Crystal & Symmetry & Method & Remark & Mean electron mass [electron masses] \\
\hline
ordered Hg0.2Mg0.8S0.2Te0.8 & R3m & HSE06 hybrid DFT & - & 0.15 \\
strontium vanadium palladium selenide SrV2PdSe8 & P-3 & r²SCAN+D3(BJ) & - & 0.55 \\
ordered TiPdGe0.5Si0.5 & R3m & TASK & - & 1.20 \\
K2ScSbTe2S2 & P2/m & r2SCAN meta-GGA & - & 0.40 \\
HfPbGe2O8 & C2/m & DFT (PBEsol) & - & 0.27 \\
LiHfNO & Pmmn & DFT (PBEsol) & - & 0.56 \\
strontium tin telluride SrSnTe2 & Cm & DFT (PBEsol) & - & 0.18 \\
intermetallic HfTi2Fe3Al6 & Imm2 & DFT (PBEsol) & doubtful & 3.06 \\